Within HSE06 on r2SCAN geometries, a Ga atom (bonded to 4 O at 1.81 to 1.87 Å) in a-In–Ga–Zn–O with cation ratio In:Ga:Zn = 1:1:4 (undefected host, quenched structure no. 6) (remark: such values missed their lab check; a learned potential made the glass) is found to have a ⁷¹Ga quadrupole coupling C_Q (eQV_zz/h) of 12.1 MHz.
Within r2SCAN, a Ga atom (bonded to 4 O; 3.67 Å from the defect) at an O vacancy with one H 2.4 Å away (charge -1; as H on metal; the missing O was bonded to 4 Ga; the metals nearest to the vacant site are Ga at 1.2 Å, Ga at 1.5 Å, Ga at 3.2 Å, Ga at 3.4 Å and Ga at 3.4 Å) in Ga2O3 (amorphous) (remark: such values missed their lab check; a learned potential made the glass; metals trap two of the electrons) is found to have a ⁷¹Ga quadrupole coupling C_Q (eQV_zz/h) of 15.1 MHz and a quadrupolar asymmetry parameter η_Q of 0.76.
A Ga atom (bonded to 5 O; to 4 O without the defect; 3.78 Å from the defect) at an O vacancy (charge 0; the missing O was bonded to 3 In and 1 Ga; nearest metals In at 1.5 Å, In at 2.4 Å, Ga at 2.5 Å, In at 2.6 Å and In at 2.8 Å) in amorphous In-Ga oxide (In:Ga = 3:1) was studied in r2SCAN (remark: such values missed their lab check; a learned potential made the glass; it may ionize in a larger cell; includes a lasting rearrangement of the glass), where its ⁷¹Ga quadrupole coupling C_Q (eQV_zz/h) equals 20.9 MHz and its quadrupolar asymmetry parameter η_Q equals 0.47.
Within LAK on r2SCAN geometries, a Ga atom (bonded to 4 O; 3.71 Å from the defect) at an O vacancy (charge 0; the missing O was bonded to 1 In and 2 Ga; nearest metals Ga at 1.4 Å, In at 1.9 Å, Ga at 2.2 Å, In at 3.6 Å and Ga at 3.7 Å) in amorphous indium gallium oxide with an atomic In:Ga ratio of 1:1 (remark: such values missed their lab check; a learned potential made the glass) is found to have a ⁷¹Ga quadrupole coupling C_Q (eQV_zz/h) of 33.0 MHz.
Within r2SCAN, a Ga atom (bonded to 5 O; 3.94 Å from the defect) at an O vacancy holding two H (charge +2; as one H on metal and a hydroxyl; the missing O was bonded to 2 Ga and 2 Zn; nearest metals Ga at 1.7 Å, Ga at 2.3 Å, Zn at 2.4 Å, Zn at 2.5 Å and Ga at 3.5 Å) in amorphous Ga-Zn oxide (Ga:Zn = 2:1) (remark: such values missed their lab check; a learned potential made the glass) is found to have a ⁷¹Ga quadrupole coupling C_Q (eQV_zz/h) of -19.4 MHz and a quadrupolar asymmetry parameter η_Q of 0.63.
A Ga atom (bonded to 4 O; 3.90 Å from the defect) at an O vacancy (charge +2; the missing O was bonded to 1 In and 2 Ga; nearest metals Ga at 2.0 Å, In at 2.1 Å, In at 2.8 Å, Ga at 3.0 Å and Ga at 3.1 Å) in a-InGaZnO4 obtained at a quenching rate of 270 K ps⁻¹ was studied in r2SCAN (remark: such values missed their lab check; a learned potential made the glass), where its ⁷¹Ga quadrupole coupling C_Q (eQV_zz/h) equals 9.3 MHz and its quadrupolar asymmetry parameter η_Q equals 0.82.
A Ga atom (bonded to 4 O; 3.26 Å from the defect) at interstitial H (charge +1; as a hydroxyl; nearest metals Ga at 2.4 Å, Zn at 2.6 Å, Zn at 2.6 Å, Ga at 2.8 Å and Zn at 3.1 Å) in a-In–Ga–Zn–O with cation ratio In:Ga:Zn = 1:3:6 was studied in HSE06 on r2SCAN geometries (remark: such values missed their lab check; a learned potential made the glass), where its ⁷¹Ga quadrupole coupling C_Q (eQV_zz/h) equals 13.7 MHz.
A Ga atom (bonded to 4 O; 3.92 Å from the defect) at an O vacancy (charge 0; the missing O was bonded to 2 In and 2 Ga; nearest metals In at 1.8 Å, Ga at 2.1 Å, Ga at 2.1 Å, In at 2.6 Å and Ga at 3.3 Å) in amorphous indium gallium oxide with an atomic In:Ga ratio of 1:2 was studied in HSE06 on r2SCAN geometries (remark: such values missed their lab check; a learned potential made the glass; the sign means little, as η is near 1), where its ⁷¹Ga quadrupole coupling C_Q (eQV_zz/h) equals 14.9 MHz.
A Ga atom (bonded to 4 O at 1.79 to 1.96 Å) in a-In–Ga–Zn–O with cation ratio In:Ga:Zn = 1:4:1 (undefected host, quenched structure no. 7) was studied in r2SCAN (remark: such values missed their lab check; a learned potential made the glass), where its ⁷¹Ga quadrupole coupling C_Q (eQV_zz/h) equals 29.1 MHz and its quadrupolar asymmetry parameter η_Q equals 0.55.
A Ga atom (bonded to 5 O; 2.29 Å from the defect) at interstitial H (charge -1; as a hydroxyl; nearest metals Ga at 2.3 Å, Ga at 2.6 Å, Ga at 2.7 Å, Zn at 3.0 Å and Ga at 3.2 Å) in amorphous gallium zinc oxide with an atomic Ga:Zn ratio of 5:1 was studied in LAK on r2SCAN geometries (remark: such values missed their lab check; a learned potential made the glass; metals trap two of the electrons; includes a lasting rearrangement of the glass), where its ⁷¹Ga quadrupole coupling C_Q (eQV_zz/h) equals 9.9 MHz.
A Ga atom (bonded to 4 O; 2.89 Å from the defect) at interstitial H (charge -1; as a hydroxyl; nearest metals Ga at 2.4 Å, In at 2.6 Å, Ga at 2.7 Å, Ga at 2.9 Å and Ga at 2.9 Å) in amorphous In-Ga oxide (In:Ga = 1:5) was studied in r2SCAN (remark: such values missed their lab check; a learned potential made the glass; metals trap two of the electrons, and in HSE06 such forms are almost never as stable as charge +1), where its ⁷¹Ga quadrupole coupling C_Q (eQV_zz/h) equals 29.6 MHz and its quadrupolar asymmetry parameter η_Q equals 0.61.
Within HSE06 on r2SCAN geometries, a Ga atom (neighbours O at 1.80, 1.80, 1.87 and 1.88 Å; nearest metal Zn at 2.73 Å; 3.31 Å from the defect) at interstitial H (charge +1; as a hydroxyl; nearest metals Zn at 2.4 Å, Zn at 2.4 Å, Zn at 2.6 Å, Ga at 2.7 Å and Zn at 2.7 Å) in amorphous gallium zinc oxide with an atomic Ga:Zn ratio of 1:1 (remark: such values missed their lab check; a learned potential made the glass; includes a lasting rearrangement of the glass) is found to have a ⁷¹Ga quadrupole coupling C_Q (eQV_zz/h) of -21.4 MHz and a quadrupolar asymmetry parameter η_Q of 0.21.
A Ga atom (bonded to 4 O; 3.46 Å from the defect) at an O vacancy (charge +2; the missing O was bonded to 2 In, 1 Ga and 1 Zn; nearest metals In at 2.3 Å, In at 2.6 Å, Zn at 2.7 Å, Ga at 2.7 Å and In at 3.4 Å) in a-In–Ga–Zn–O with cation ratio In:Ga:Zn = 2:3:1 was studied in HSE06 on r2SCAN geometries (remark: such values missed their lab check; a learned potential made the glass), where its ⁷¹Ga quadrupole coupling C_Q (eQV_zz/h) equals 13.1 MHz.
Within LAK on r2SCAN geometries, a Ga atom (bonded to 4 O; 2.44 Å from the defect) at interstitial H (charge +1; as a hydroxyl; nearest metals Ga at 2.3 Å, Zn at 2.4 Å, Ga at 2.4 Å, Ga at 2.6 Å and Zn at 2.7 Å) in amorphous gallium zinc oxide with an atomic Ga:Zn ratio of 1:2 (remark: such values missed their lab check; a learned potential made the glass; the sign means little, as η is near 1) is found to have a ⁷¹Ga quadrupole coupling C_Q (eQV_zz/h) of 12.5 MHz.
Within HSE06 on r2SCAN geometries, a Ga atom (with a share of the trapped electrons; neighbours O at 1.88, 1.88 and 1.90 Å; nearest metal In at 2.68 Å; 1.61 Å from the defect) at an O vacancy holding one H (charge -1; as H on metal; the missing O was bonded to 1 In and 2 Ga; nearest metals Ga at 1.6 Å, In at 1.7 Å, Ga at 2.1 Å, In at 3.5 Å and In at 3.6 Å) in a-In–Ga–Zn–O with cation ratio In:Ga:Zn = 4:1:1 (remark: such values missed their lab check; a learned potential made the glass; it may ionize in a larger cell; metals trap two of the electrons, and in HSE06 such forms are almost never as stable as charge +1; the sign means little, as η is near 1) is found to have a ⁷¹Ga quadrupole coupling C_Q (eQV_zz/h) of 11.4 MHz and a quadrupolar asymmetry parameter η_Q of 0.82.
A Ga atom (bonded to 4 O at 1.84 to 1.89 Å) in amorphous indium gallium oxide with an atomic In:Ga ratio of 2:1 (undefected host, quenched structure no. 8) was studied in r2SCAN (remark: such values missed their lab check; a learned potential made the glass), where its ⁷¹Ga quadrupole coupling C_Q (eQV_zz/h) equals -13.9 MHz and its quadrupolar asymmetry parameter η_Q equals 0.52.